{"formula": "Mn₂Fe₅", "sg": "P-1", "xc": "r²SCAN", "net moment [μB/atom]": 1.8}
{"formula": "MgCd2Se3", "sg": "Imm2", "xc": "r²SCAN+rVV10", "net moment [μB/atom]": 0.0}